Simulation summary

Formula, Space group, Theory, Result
NaYSe2, R-3m, r2SCAN+rVV10, Pugh's ratio B/G 1.48; longitudinal speed of sound 4.34 km/s; v_t 2.58 km/s; average acoustic velocity 2.86 km/s; Debye temperature 291 K; lower limit of lattice thermal conductivity 0.62 W/mK
Rb2TcCl6, Fm-3m, r2SCAN+rVV10, net spin moment 0.00 μB/atom
Ba2AuGe, Cmcm, r2SCAN meta-GGA, V/N 35.7 Å³/atom
FeOTe, Pmma, r2SCAN+rVV10, plasma energy 4.47 eV; Fermi-surface rms average of v_F 4.52 ×10⁵ m/s; ρ_0λ product 15.1 ×10⁻¹⁶ Ω m²; maximum Drude plasma frequency 6.28 eV; ρλ along the most favorable axis 7.14 ×10⁻¹⁶ Ω m²